According to HSE12, ordered InP0.5As0.5 (space group No. 156) has a theoretical lowest direct bandgap of 1.098 eV.
In experiments on unstrained YNbO4 (C2/c), the optical gap is 4.3 eV (luminescence excitation spectrum). At the B1WC level, the yttrium niobium oxide YNbO4 (space group No. 141) (applied [100]–[001] shear of +3%) shows a theoretical lowest direct bandgap of 5.539 eV.
According to TM, CV2 (space group P-3m1) (remark: doubtful: the cell isn't fully relaxed) has a DOS near EF (about ±0.4 eV) of 0.575 states/eV per atom.
At the optB88-vdW level, the tungsten niobium germanide WNbGe2 (space group No. 187) shows a theoretical energy band gap of 0.00 eV.
According to HSE06, the magnesium nickel nitride Mg2NiN2 (space group No. 12) (ε_biax = +3% in the (001) plane) (remark: doubtful) has a theoretical energy band gap of 0.96 eV.
According to r2SCAN, the nickel copper silicide NiCu2Si (space group No. 119) has a formation enthalpy of -0.18 eV per atom.
At the PBEsol+D3(BJ) level, Ag2InGaSe2Te2 (space group No. 5) (ε_biax = +3% in the (001) plane) (remark: doubtful: the gap is so narrow that the bands may be crossed or inverted) shows a theoretical energy band gap of 0.09 eV.
At the r2SCAN level, intermetallic TaPd2Pt (space group No. 123) (remark: without LO-TO splitting) shows a highest optical phonon frequency at Γ of 201 1/cm.
According to r2SCAN+D3(BJ)-ATM, ZrPd2 (space group I4/mmm) has a DOS near EF (about ±0.2 eV) of 0.565 states/eV per atom and a mean magnitude of the group velocity on the Fermi surface of 3.955 10⁵ m/s.
At the LDA level, PbCd4TeSe4 (space group No. 8) shows a formation enthalpy of -0.42 eV per atom.
According to r2SCAN+SOC, intermetallic CaMgAu2 (space group No. 123) (applied [100]–[001] shear of +2.4%) has a DOS near EF (about ±0.2 eV) of 0.355 states/eV per atom, a mean magnitude of the group velocity on the Fermi surface of 8.744 10⁵ m/s, an elastic strain energy of 1.158 meV atom⁻¹ and a stress in shear of 0.762 GPa.
At the r2SCAN+D3(BJ) level, the potassium selenide KSe (space group No. 194) shows a formation enthalpy of -1.13 eV per atom.